compound; space group; theory; minimum optical phonon frequency ω_min at the Γ point (imaginary modes negative) [cm-1]
tetragonal CoNi6Pt; P4/mmm, #123; SevenNet-l3i5 (machine-learned potential); 107.0
orthorhombic H3HfV; Cmcm, #63; MACE-MPA-0 (machine-learned potential); 56.45